## monoclinic Ba₂V₃O₉ [P2₁, monoclinic], +2.25% uniaxial strain along [001]
r2SCAN results
total magnetic moment per atom: 0.07 μ_B/atom